substitutionally Nb-doped HfS2 (P-3m1, 11.1% of Hf sites, 1.7×10²¹ cm⁻³) (bulk layered crystal, periodic array of neutral dopants, at the undoped r2SCAN+rVV10 lattice, no spin-orbit coupling) was studied in LAK on r2SCAN+rVV10 geometries (remark: not checked against measurements; its carriers are neither clearly free nor bound), where its average energy of the spin-minority Nb d-derived level within the conduction band, referenced to the valence-band maximum equals 1.90 eV, its minority-spin Nb d conduction-band level bottom above the VBM equals 1.49 eV, its upper edge of the minority-spin niobium d level in the conduction band above the valence-band maximum equals 2.79 eV, its minority-spin Nb d-level occupancy in the CB equals 0.0 % and its Nb character of the minority-spin Nb d resonance in the conduction band equals 43 %.